First-principles data

Al_Si substitution at a Si dangling bond backed by two C and one N, near the interface of nitridated SiO₂ on 4H-SiC(112̄0), 0.7 Å from interface 2, 4H-SiC side
functional: r2SCAN
remark: one site in one model; one charge is only metastable; the same calculation in HSE06 missed its lab check
ε(+1/0) − E_VBM, 4H-SiC: -1.89 eV
ε(0/-1) − E_VBM, 4H-SiC: 2.70 eV